crystal  symmetry  system  theory  result
cubic CsYbBr3  Pm-3m  I_Br center, 1 out of 24  r2SCAN+D3(BJ)+SOC  energy of substitution 0.7 eV
(11-20)-oriented trigonal Co2NiSi3 surface  P-3m1  7.8-Å-thick slab  HSE  density of states N(E) averaged over approximately E_F ± 0.2 eV 0.378 states/eV per atom